Crystal & System & Functional & Remark & Standard deviation of the initial-state Ga 1s core-level shift across atoms [eV] & Minimum initial-state Ga 1s binding energy shift relative to the mean [eV] & Maximum initial-state Ga 1s binding-energy shift relative to the mean over these atoms [eV] \\
\hline
amorphous InGaZnO₄ with a low mass density of 4.75 g cm⁻³ & 24 Ga atoms, defect-free quenched configuration #1 & r2SCAN meta-GGA & not checked against measurements; a learned potential made the glass & 0.27 & -0.44 & 0.57 \\